Calculated properties

underdense amorphous InGaZnO4 of density 5.53 g/cm³, O atom (bonded to 1 Ga and 3 Zn; 3.87 Å from the defect) at an O vacancy (charge +2; the missing O was bonded to 2 Ga and 2 Zn; nearest metals Zn at 2.1 Å, Ga at 2.3 Å, Ga at 2.4 Å, Zn at 2.4 Å and Ga at 2.9 Å) by LAK on r2SCAN geometries (remark: such values missed their lab check; a learned potential made the glass) => ¹⁷O NMR quadrupolar coupling parameter C_Q 1.43 MHz
Ga2O3 with an amorphous structure, O atom (bonded to 3 Ga; 2.47 Å from the defect) at an O vacancy holding one H (charge +1; as H on metal; the missing O was bonded to 3 Ga; nearest metals Ga at 1.7 Å, Ga at 1.8 Å, Ga at 2.4 Å, Ga at 3.0 Å and Ga at 3.1 Å) by LAK on r2SCAN geometries (remark: such values missed their lab check; a learned potential made the glass; includes a lasting rearrangement of the glass) => ¹⁷O NMR quadrupolar coupling parameter C_Q 5.28 MHz
amorphous In-Ga-Zn oxide (In:Ga:Zn = 3:2:1), O atom (bonded to 1 In, 1 Ga and 1 Zn at 1.83 to 2.22 Å), defect-free, quenched sample 1 by LAK on r2SCAN geometries (remark: such values missed their lab check; a learned potential made the glass) => ¹⁷O NMR quadrupolar coupling parameter C_Q 5.31 MHz
amorphous In-Zn-O with In:Zn = 1:5, O atom (bonded to 4 Zn; 2.94 Å from the defect) at an O vacancy holding one H (charge -1; as H on metal; the missing O was bonded to 1 In and 3 Zn; nearest metals Zn at 1.8 Å, Zn at 2.2 Å, In at 2.3 Å, Zn at 2.5 Å and Zn at 3.1 Å) by LAK on r2SCAN geometries (remark: such values missed their lab check; a learned potential made the glass; it may ionize in a larger cell; metals trap two of the electrons, and in HSE06 such forms are almost never as stable as charge +1) => ¹⁷O NMR quadrupolar coupling parameter C_Q -2.66 MHz
non-crystalline In–Ga–Zn oxide with [In]:[Ga]:[Zn] = 2:1:1, O atom (bonded to 2 In and 1 Ga; 3.27 Å from the defect) at interstitial H (charge +1; as a hydroxyl; nearest metals In at 2.6 Å, Ga at 2.6 Å, In at 2.7 Å, Ga at 2.8 Å and In at 2.8 Å) by LAK on r2SCAN geometries (remark: such values missed their lab check; a learned potential made the glass) => ¹⁷O NMR quadrupolar coupling parameter C_Q 3.26 MHz
non-crystalline In–Ga–Zn oxide with [In]:[Ga]:[Zn] = 4:2:3, O atom (bonded to 3 In and 1 Zn; 2.97 Å from the defect) at interstitial H (charge +1; as a hydroxyl; nearest metals Zn at 2.3 Å, Zn at 2.4 Å, Zn at 2.8 Å, In at 2.9 Å and Zn at 2.9 Å) by DFT-r2SCAN (remark: such values missed their lab check; a learned potential made the glass) => ¹⁷O NMR quadrupolar coupling parameter C_Q 2.94 MHz, η_Q 0.77
amorphous Ga-Zn-O with Ga:Zn = 2:1, O atom (bonded to 1 Ga and 3 Zn at 1.97 to 2.26 Å), defect-free, quenched sample 2 by DFT-r2SCAN (remark: such values missed their lab check; a learned potential made the glass) => ¹⁷O NMR quadrupolar coupling parameter C_Q 2.87 MHz, η_Q 0.82
amorphous In-Zn-O with In:Zn = 1:1, O atom (bonded to 3 In and 1 Zn; 2.94 Å from the defect) at an O vacancy (charge 0; the missing O was bonded to 3 In and 1 Zn; nearest metals Zn at 1.9 Å, In at 2.1 Å, In at 2.2 Å, In at 2.7 Å and Zn at 3.3 Å) by LAK on r2SCAN geometries (remark: such values missed their lab check; a learned potential made the glass; the structure isn't a minimum in HSE06; it may ionize in a larger cell) => ¹⁷O NMR quadrupolar coupling parameter C_Q -2.45 MHz
non-crystalline In–Ga–Zn oxide with [In]:[Ga]:[Zn] = 5:1:6, O atom (bonded to 3 In and 1 Zn at 2.00 to 2.24 Å), defect-free, quenched sample 1 by DFT-r2SCAN (remark: such values missed their lab check; a learned potential made the glass) => ¹⁷O NMR quadrupolar coupling parameter C_Q -2.11 MHz, η_Q 0.79
amorphous In-Ga-Zn oxide (In:Ga:Zn = 3:1:2), O atom (bonded to 1 In, 1 Ga and 2 Zn; 3.24 Å from the defect) at interstitial H (charge -1; as H on metal; nearest metals In at 1.8 Å, Zn at 1.8 Å, In at 2.8 Å, Zn at 2.8 Å and Zn at 3.0 Å) by HSE06 on r2SCAN geometries (remark: such values missed their lab check; a learned potential made the glass; usually not the lowest form at this charge; includes a lasting rearrangement of the glass) => ¹⁷O NMR quadrupolar coupling parameter C_Q -2.83 MHz
non-crystalline In–Ga–Zn oxide with [In]:[Ga]:[Zn] = 1:1:2, O atom (bonded to 2 In and 2 Zn at 1.94 to 2.24 Å), defect-free, quenched sample 5 by HSE06 on r2SCAN geometries (remark: such values missed their lab check; a learned potential made the glass) => ¹⁷O NMR quadrupolar coupling parameter C_Q 3.17 MHz
non-crystalline In–Ga–Zn oxide with [In]:[Ga]:[Zn] = 2:2:1, O atom (bonded to 1 In, 2 Ga and 1 Zn at 1.90 to 2.19 Å), defect-free, quenched sample 2 by LAK on r2SCAN geometries (remark: such values missed their lab check; a learned potential made the glass) => ¹⁷O NMR quadrupolar coupling parameter C_Q -3.39 MHz